Simulation summary

gas-phase ion-pair formation e⁻ + TaCl3(NMe2) → TaCl2(NMe2)⁺ + Cl⁻ + e⁻
functional: B2GP-PLYP-D3(BJ)//ωB97X-D3(BJ)
remark: not checked against measurements
thermochemical threshold energy at 0 K: 7.50 eV